Simulation summary

| formula | space group | case | method | remark | result |
|---|---|---|---|---|---|
| Ga3Al4As4Sb3 | R3m | - | SG4 | doubtful: it includes the strain energy of another functional's geometry | energy of formation -0.19 eV/atom |
| Sc4LiCu2Zn | R-3m | - | rMS-RPBEl | - | density of states within about 0.2 eV of the Fermi level 0.833 states/eV per atom |
| AgCu2GaTe4 | Fmm2 | - | DFT (r2SCAN) | - | density of states within about 0.4 eV of the Fermi level 0.560 states/eV per atom |
| Co4PtNi3 | C2/m | -1.5% biaxial strain in the (100) plane | MACE-MPA-0 (machine-learned potential) | - | volume 11.5 Å³/atom |
| RbGaTe2 | Ama2 | - | DFT (r2SCAN) | - | energy of formation -0.80 eV/atom |
| La3Cu | Pnma | - | PET-OMat-S (machine-learned potential) | without LO-TO splitting | top optical phonon 132 cm-1 |
| Ni5Al3 | Cmmm | - | DFT (r2SCAN) | - | density of states within about 0.2 eV of the Fermi level 0.459 states/eV per atom |
| trigonal K2GeF6 | - | -1.2% biaxial strain in the (0001) plane | DFT (PBEsol) | - | energy relative to the unstrained cell 1.493 meV/atom; mean in-plane stress, positive in tension -0.949 GPa |